Calculated properties

We ran DFT-r2SCAN on the (100) surface plane of tetragonal RhCaSb2 in P4/nmm (4.3 Å film) and found that its surface energy γ is 0.68 J m-2.